Calculated properties

amorphous InGaZnO4, In atom (with a share of the trapped electrons; neighbours O at 2.13, 2.15, 2.21, 2.40 and 2.43 Å; nearest metal In at 2.84 Å; 3.62 Å from the defect) at interstitial H (charge -1; as a hydroxyl; nearest metals Zn at 2.4 Å, Zn at 2.5 Å, In at 2.6 Å, Zn at 3.0 Å and Ga at 3.4 Å) by r2SCAN (remark: such values missed their lab check, which had only other elements; a learned potential made the glass; metals trap two of the electrons, and in HSE06 such forms are almost never as stable as charge +1) -> ¹¹⁵In C_Q 188 MHz, electric-field-gradient (EFG) asymmetry η 0.53
amorphous InGaZnO_x (In/Ga/Zn molar ratio 2/2/1), In atom (bonded to 5 O; 3.95 Å from the defect) at interstitial H (charge -1; as H on metal; nearest metals Zn at 1.8 Å, In at 1.8 Å, Ga at 2.5 Å, Ga at 3.1 Å and In at 3.2 Å) by r2SCAN (remark: such values missed their lab check, which had only other elements; a learned potential made the glass; usually not the lowest form at this charge) -> ¹¹⁵In C_Q -239 MHz, electric-field-gradient (EFG) asymmetry η 0.74